amorphous indium-gallium oxide (1:5 In:Ga), Ga atom (bonded to 5 O at 1.84 to 2.07 Å), defect-free, quenched sample 6
functional: r²SCAN
remark: such values missed their lab check; a learned potential made the glass
gallium-71 quadrupolar coupling C_Q: -14.4 MHz
electric-field-gradient (EFG) asymmetry η: 0.68

amorphous gallium-zinc oxide (2:1 Ga:Zn), Ga atom (bonded to 4 O; 2.88 Å from the defect) at interstitial H (charge -1; as H on metal; nearest metals Ga at 1.5 Å, Zn at 2.4 Å, Ga at 2.5 Å, Ga at 2.9 Å and Ga at 3.3 Å)
functional: HSE06 on r²SCAN geometries
remark: such values missed their lab check; a learned potential made the glass; usually not the lowest form at this charge
gallium-71 quadrupolar coupling C_Q: 16.4 MHz

amorphous gallium-zinc oxide (5:1 Ga:Zn), Ga atom (bonded to 4 O and 1 H; to 5 O without the defect; 1.74 Å from the defect) at interstitial H (charge -1; as H on metal; nearest metals Zn at 1.7 Å, Ga at 1.7 Å, Zn at 2.5 Å, Ga at 2.9 Å and Ga at 3.1 Å)
functional: r²SCAN
remark: such values missed their lab check; a learned potential made the glass; usually not the lowest form at this charge
gallium-71 quadrupolar coupling C_Q: -24.8 MHz
electric-field-gradient (EFG) asymmetry η: 0.78

amorphous In-Ga oxide (In:Ga = 1:2), Ga atom (bonded to 5 O; 2.69 Å from the defect) at an O vacancy (charge +2; the missing O was bonded to 2 Ga; nearest metals Ga at 2.2 Å, Ga at 2.7 Å, Ga at 2.9 Å, In at 3.4 Å and In at 3.5 Å)
functional: LAK on r²SCAN geometries
remark: such values missed their lab check; a learned potential made the glass
gallium-71 quadrupolar coupling C_Q: 19.6 MHz

amorphous form of Ga2O3, Ga atom (bonded to 4 O; to 5 O without the defect; 3.37 Å from the defect) at an O vacancy holding two H (charge 0; as two H on metals; the missing O was bonded to 3 Ga; nearest metals Ga at 1.9 Å, Ga at 2.2 Å, Ga at 2.6 Å, Ga at 2.7 Å and Ga at 2.9 Å)
functional: HSE06 on r²SCAN geometries
remark: such values missed their lab check; a learned potential made the glass
gallium-71 quadrupolar coupling C_Q: 15.4 MHz